Q: What does r2SCAN+SOC give for a SrIr₂As₂(100) slab (I4/mmm) (slab thickness = 4.0 Å)?
A: The density of states within about 0.2 eV of the Fermi level is 0.884 states/eV per atom.